| formula | symmetry | functional | result |
|---|---|---|---|
| monoclinic VZrO₄ | P2/c | Boltzmann equation in the hybrid HSE06 | κ_C/(κ_P + κ_C) at 300 K (phonon BTE, HSE06) 6.33 %; mode-averaged phonon linewidth normalized by frequency at 300 K with the HSE06 hybrid functional 1.9 % |
| Th2PbC | R-3m | DFT (r2SCAN) | computed band gap 0.0 eV |
| monoclinic Ga₄In₂O₉ | C2/m | an optimally tuned hybrid with spin-orbit coupling | computed band gap 4.6 eV |
| monoclinic InBi₃S₆ | P2₁/m | hybrid DFT (HSE06) | computed band gap 1.8 eV |